* CsNa2SbBr6 (R3, rhombohedral): r2SCAN+rVV10 volume 33.6 Å³/atom
* CsRb3Au2P2 (Pm, monoclinic): HSE06 hybrid DFT computed least direct gap 1.41 eV, computed band gap with spin-orbit coupling 1.34 eV, computed least direct gap with spin-orbit coupling 1.34 eV
* HfZrCu2 (P4/mmm, tetragonal): r2SCAN meta-GGA field gradient Vzz (Hf) 3.94 ×10²¹ V/m², field gradient's asymmetry (Hf) 0.00, quadrupole coupling size (Hf) 321 MHz, highest NQR line (Hf) 68.8 MHz, field gradient Vzz (Zr) -2.14 ×10²¹ V/m², field gradient's asymmetry (Zr) 0.00
* AgPbCl3 (Cm): r2SCAN+rVV10 shifted to the HSE06 gap refractive index at 589 nm (at 5° from a) 2.07, refractive index at 589 nm (along b) 2.15, refractive index at 589 nm (nearly perpendicular to the ab plane) 2.16
* Ag4Ga2Al (P-1): r2SCAN meta-GGA resistivity times mean free path along worst axis 14.3 ×10⁻¹⁶ Ω m²
* Ti2CoNi (Amm2, orthorhombic): r2SCAN meta-GGA field gradient Vzz (Co) 2.43 ×10²¹ V/m², field gradient's asymmetry (Co) 0.39, quadrupole coupling size (Co) 24.6 MHz, highest NQR line (Co) 5.20 MHz, field gradient Vzz (Ni) 2.81 ×10²¹ V/m², field gradient's asymmetry (Ni) 0.11
* Sr2Ni3RhSb4 (P-4m2, tetragonal), 121Sb Mössbauer spectrum: r2SCAN meta-GGA mean isomer shift against InSb 1.02 mm/s
* Y5Cu4In (P4/mmm, tetragonal): r2SCAN meta-GGA states at the Fermi level 0.64 per eV per atom